{"formula": "In6Ni", "sg": "P4/mmm, No. 123", "case": "Cd substitutional on In (CdIn) (site 3 of 3), 1 in every 24 substituted", "xc": "HSE06", "density of states within about 0.4 eV of the Fermi level [states/eV per atom]": 0.407}
{"formula": "WAl12", "sg": "Im-3", "case": "Be substituting for Al, 2.08% Be", "xc": "HSE06", "remark": "doubtful", "density of states within about 0.4 eV of the Fermi level [states/eV per atom]": 0.273}
{"formula": "C15 Pt2Pu", "xc": "optB88-vdW", "density of states within about 0.4 eV of the Fermi level [states/eV per atom]": 2.195, "spin polarisation near the Fermi level [%]": 79.12, "largest spin moment on one atom [μB]": 5.167}
{"formula": "PdS2V", "sg": "P-6m2, No. 187", "case": "neutral Pd vacancy defect (Va_Pd), cell size N_atoms = 36", "xc": "PBEsol", "density of states within about 0.4 eV of the Fermi level [states/eV per atom]": 0.597}
{"formula": "Ca4In2O", "sg": "I41/amd, No. 141", "case": "Mg substitutional on Ca (MgCa) (13-fold site), 1 in every 16 substituted", "xc": "r2SCAN", "density of states within about 0.4 eV of the Fermi level [states/eV per atom]": 0.271}
{"formula": "AgMo3", "sg": "Cmmm, No. 65", "xc": "SOGGA", "density of states within about 0.4 eV of the Fermi level [states/eV per atom]": 0.691}
{"formula": "Ti4SnSiN2", "sg": "P-6m2", "xc": "HSE06", "density of states within about 0.4 eV of the Fermi level [states/eV per atom]": 0.436}
{"formula": "F5Pd", "sg": "C2/c, No. 15", "case": "neutral F self-interstitial (F_i), cell size N_atoms = 36", "xc": "vdW-DF3-opt1", "density of states within about 0.4 eV of the Fermi level [states/eV per atom]": 0.764}
{"formula": "Pd13Te3", "sg": "Fd-3m", "xc": "HISS", "density of states within about 0.4 eV of the Fermi level [states/eV per atom]": 0.402}
{"formula": "AgGa3Ge4Sr2", "sg": "C222, No. 21", "xc": "PBEsol", "density of states within about 0.4 eV of the Fermi level [states/eV per atom]": 0.314}
{"formula": "Ag3Ga9Sr", "sg": "P-1, No. 2", "case": "neutral Ga vacancy defect (VGa) (10-fold site), cell size N_atoms = 26", "xc": "HSE06", "density of states within about 0.4 eV of the Fermi level [states/eV per atom]": 0.275}
{"formula": "Ba2Ga4Si3Zn", "sg": "P-4m2, No. 115", "case": "neutral Si vacancy defect (VSi) (4-fold site), cell size N_atoms = 30", "xc": "r2SCAN", "density of states within about 0.4 eV of the Fermi level [states/eV per atom]": 0.263}
{"formula": "La8Sb5Te", "sg": "I-4", "xc": "PBEsol", "density of states within about 0.4 eV of the Fermi level [states/eV per atom]": 0.913}
{"formula": "Cr3Si-type Nb3Si", "case": "Bi substitutional on Si (BiSi), doped with 12.5% bismuth", "xc": "HSE06", "density of states within about 0.4 eV of the Fermi level [states/eV per atom]": 0.825}
{"formula": "GaLa2Rh3Si4", "sg": "P-4m2, No. 115", "xc": "TM", "density of states within about 0.4 eV of the Fermi level [states/eV per atom]": 0.571}
{"formula": "NiPb3Y5", "sg": "P63/mcm, No. 193", "xc": "BLYP", "density of states within about 0.4 eV of the Fermi level [states/eV per atom]": 0.768}